DFT results

Within LDA, MoSTe [P3m1] (+2% biaxial strain in the (0001) plane, other dimensions held) is found to have a calculated band gap of 0.00 eV. B3PAsSb [P3m1] was studied in HSE06, where its calculated band gap equals 1.11 eV. Within PBE, Hf3TiAl2C2 [P-6m2] is found to have a calculated band gap of 0.00 eV. GaAl2As3 [Imm2] (-3.6% uniaxial strain along [100], other dimensions held) was studied in optB88-vdW, where its calculated band gap equals 1.25 eV. Hg2Cd2SeSTe2 [Pmm2] was studied in PW91, where its calculated band gap equals 0.00 eV. A nanosheet of In5GaSe6 (+4.8% biaxial strain in its plane) was studied in HSE06@PBE, where its calculated band gap equals 1.25 eV. Pt3NiGeSi3 [Pm] was studied in r²SCAN+SOC, where its calculated band gap equals 0.00 eV. Within PBE0@PBE, cubic SrZrO3 (at 7.5 GPa) is found to have a calculated band gap of 5.98 eV. HfZrSiGeO8 [I-4] (+3.38% shear strain between [110] and [001]) was studied in PBE, where its calculated band gap equals 4.04 eV. Within r²SCAN, NaLiAg2In4S8 [C2] (+4.5% biaxial strain in the (001) plane, other dimensions held) is found to have a calculated band gap of 1.48 eV. Within r²SCANh, rutile-type MnF2 is found to have a calculated band gap of 4.25 eV. As measured, it has a band gap of 9.0 eV (rutile). HfSiC2 [P63mc] was studied in HSE06, where its calculated band gap equals 1.69 eV. Bi2Sb2Se3STe2 [Pm] (+1.5% shear strain between [100] and [010]) was studied in HSE06@PBE, where its calculated band gap equals 0.91 eV. Within HSE06@PBE, K3InCl6 [Fm-3m] (at 1.5 GPa) is found to have a calculated band gap of 5.34 eV. matlockite-type BaFCl was studied in HSEsol, where its calculated band gap equals 6.70 eV. Within HSE06@PBE, Tl3NbSe4 [I-43m] (+2% biaxial strain in the (110) plane) is found to have a calculated band gap of 2.54 eV. SnSi7 [P-43m] (+0.5% uniaxial strain along [110]) was studied in GW (G0W0 from PBE), where its calculated band gap equals 0.62 eV. Within LDA, HfNb2N3 [P-3m1] is found to have a calculated band gap of 0.00 eV. Within PBE, RuMo2Pd [P4/mmm] (on the lattice of RuFe2Pd) is found to have a calculated band gap of 0.00 eV. Within PBEsol, AuGa3 [Pm-3n] (at 10 GPa) is found to have a calculated band gap of 0.00 eV. AuSbAsCl [P3m1] (at 2 GPa) was studied in PBE+D3(BJ), where its calculated band gap equals 0.00 eV. Al4Ga3As7 [R3m] (R3m order with 14% unlike pairs) was studied in LDA, where its calculated band gap equals 0.69 eV. A nanosheet of HfZrS4 (+3% biaxial strain in its plane) was studied in r²SCAN, where its calculated band gap equals 1.89 eV. Within LDA, 4H-SiC (-0.75% biaxial strain in the (0001) plane) is found to have a calculated band gap of 2.13 eV. Experimentally, unstrained SiC (4H, P63mc) has a band gap of 3.26 eV (300 K).